GGA-PBE predicts that LaNi2B2C (space group I4/mmm) has a formation energy per atom of -0.44 eV/atom.
GGA-PBEsol gives Ga3N2P (space group P3m1) a formation energy per atom of -0.29 eV/atom.
GGA-PBEsol predicts that TaMo2CN2 (space group P3m1) has a formation energy per atom of -0.64 eV/atom.
RPBE gives CdHgTe2 (space group P3m1) a formation energy per atom of -0.37 eV/atom.
DFT-LDA gives YScGaN3 (space group P3m1) a formation energy per atom of -1.53 eV/atom.
r²SCAN gives HfWSi (space group P3m1) a formation energy per atom of 0.07 eV/atom.
GGA-PBEsol predicts that CaCuP (space group P63/mmc) has a formation energy per atom of -0.90 eV/atom.
r2SCAN+rVV10 predicts that NbRuRhAl (space group P4mm) (remark: doubtful: it includes the strain energy of another functional's geometry) has a formation energy per atom of -0.68 eV/atom.
GGA-PBEsol predicts that Sr3PbF8 (space group Pm-3m) has a formation energy per atom of -3.57 eV/atom.
DFT-LDA gives YScIn2N4 (space group P4mm) a formation energy per atom of -1.08 eV/atom.
GGA-PBE predicts that TaWMo2 (space group Fm-3m) has a formation energy per atom of -0.14 eV/atom.
GGA-PBEsol predicts that copper vanadium selenide (space group I-43m) has a formation energy per atom of 0.00 eV/atom.
SCAN predicts that ScCuS2 (space group P3m1) (remark: doubtful: it includes the strain energy of another functional's geometry) has a formation energy per atom of -1.53 eV/atom.
GGA-PBE predicts that InAuPdCu (space group P3m1) has a formation energy per atom of -0.08 eV/atom.
DFT-LDA gives SnGeSi4 (space group I-4m2) a formation energy per atom of 0.08 eV/atom.
DFT-LDA gives PbTiS3 (space group P4mm) (remark: doubtful: it relaxed to a cell whose proportions differ from the given one's by over 8%) a formation energy per atom of -1.14 eV/atom.
PET-OMat-S (machine-learned potential) gives ScAuGa (space group P63mc) a formation energy per atom of -0.74 eV/atom.
PET-OMat-S (machine-learned potential) predicts that NbRuRhCu (space group P4mm) has a formation energy per atom of -0.18 eV/atom.
rev-vdW-DF2 predicts that WRuSi (space group F-43m) has a formation energy per atom of -0.11 eV/atom.
RPBE predicts that TaMoCN (space group P3m1) (remark: doubtful: it includes the strain energy of another functional's geometry) has a formation energy per atom of -0.43 eV/atom.
GGA-PBE predicts that Hf2MoNbN4 (space group I-4m2) has a formation energy per atom of -1.14 eV/atom.
PET-OMat-S (machine-learned potential) predicts that TaSbS2 (space group P-6m2) has a formation energy per atom of -0.77 eV/atom.
GGA-PBE gives InAl2As3 (space group P3m1) a formation energy per atom of -0.38 eV/atom.
GGA-PBEsol predicts that Ga2AlP2As (space group I-4m2) has a formation energy per atom of -0.42 eV/atom.
RPBE predicts that TiMoN (space group P3m1) has a formation energy per atom of -0.73 eV/atom.
vdW-DF-C09 predicts that trititanium aluminide (space group P63/mmc) (remark: doubtful: it includes the strain energy of another functional's geometry) has a formation energy per atom of -0.28 eV/atom. When it is measured, the formation enthalpy is -100.4 kJ/mol (300 K).
rSCAN gives InAl2Sb2As (space group I-4m2) (remark: doubtful: it includes the strain energy of another functional's geometry) a formation energy per atom of -0.34 eV/atom.
PET-MAD-S 1.6 (machine-learned potential) predicts that TiAgAl2 (space group P4/mmm) has a formation energy per atom of -0.26 eV/atom.
PET-MAD-S 1.6 (machine-learned potential) gives TaSiC2 (space group P3m1) a formation energy per atom of -0.11 eV/atom.
r²SCAN predicts that VTaCO (space group P-6m2) has a formation energy per atom of -0.95 eV/atom.
r²SCAN predicts that Ti2Li (space group P63/mmc) (remark: doubtful: it relaxed to a cell whose proportions differ from the given one's by over 8%) has a formation energy per atom of 0.39 eV/atom.
r²SCAN gives RuNbN2 (space group P-3m1) a formation energy per atom of -0.14 eV/atom.